Compound & Space group & Case & Functional & Remark & Computed direct gap Eg,dir [eV] & expt. \\
\hline
Zn2Ga3ScO8 & R-3m & - & DFT (LDA) & - & 2.606 & - \\
NaKSe & No. 166 & - & SCAN0 & - & 3.271 & - \\
InGaAl2N4 & R-3m & +2% biaxial strain in the (0001) plane, other dimensions held & hybrid DFT (HSE06) & - & 3.411 & - \\
magnesium selenate & No. 82 & ε_biax = +1.5% in the (001) plane & hybrid DFT (HSE06) & - & 6.287 & - \\
In2Al2PAs3 & No. 115 & ε_biax = +2% in the (110) plane & DFT (r2SCAN) & - & 1.131 & - \\
tetragonal zirconium dioxide & - & under uniaxial strain of +2% in the [100] direction & HSE12 & - & 6.204 & ZrO2 (tetragonal, P42/nmc): smallest direct gap 5.87 eV (film, nanostructure, 5 nm layers in Al2O3 nanolaminate, Al2O3 absorption subtracted, optical transmission and reflection) \\
Ca2Cu4Te3Se & Cm & at 6 GPa & GLLB-SC & - & 1.591 & - \\
Pb2Zn4S5Se & No. 160 & - & TASK & - & 1.906 & - \\
Ag2Ga2S3Te & No. 5 & - & hybrid DFT (HSE06) & - & 1.899 & - \\
HgGa2Se2Te2 & C2 & - & evGW0@r2SCAN & - & 1.691 & - \\
fluorine & No. 166 & at 1 GPa & LC-ωPBE & doubtful: the result may owe much to the strain of another method's geometry & 11.92 & - \\
Be4Se3O & P-43m & +2% uniaxial strain along [110] & SOGGA11-X & - & 4.438 & - \\